Task: estimate the SevenNet-l3i5 (machine-learned potential) result for D022 TaPd₃ (+0.8% uniaxial deformation along [100]).
Answer: energy relative to the unstrained cell 0.322 meV/atom and uniaxial stress, positive in tension 0.839 GPa

Q: What does PET-MAD-S 1.6+D3(BJ) (machine-learned potential) give for B2Al4P3Sb3 in P-4m2?
A: The shear modulus (Hill average) is 43.83 GPa, the Young's modulus (Hill average) is 110.7 GPa, the elastic constant C11 is 125.4 GPa, the elastic constant C12 is 38.88 GPa, the elastic constant C13 is 57.05 GPa and the elastic constant C33 is 149.9 GPa.